First-principles data

Task: estimate the LDA result for Cu3In7 (No. 229).
Answer: density of states N(E) averaged over approximately EF ± 0.4 eV 0.400 states/eV per atom

Q: What does r2SCAN give for a neutral N vacancy (next to 1 Hf, 2 Ti and 3 Zr) in HfZr2TiN4 (I-4m2) (32-atom cell)?
A: The density of states N(E) averaged over approximately EF ± 0.4 eV is 0.384 states/eV per atom.

Task: estimate the r2SCAN result for the neutral Ir vacancy (V_Ir) in MgIr2O6 (No. 136) (36-atom supercell, elemental reference states) (remark: doubtful).
Answer: defect formation energy 6.1 eV

Q: What does PBEsol give for Sb substituting for Mg (Sb_Mg) in beta-NaFeO2-type magnesium silicon nitride (doped with 12.5% antimony)?
A: The calculated widest band gap in the vicinity of the Fermi level is 0.948 eV and the calculated occupied-unoccupied gap is 0.151 eV.
In experiments on undoped MgSiN2 (Pna21), the band gap is 5.6 eV (X-ray emission and absorption).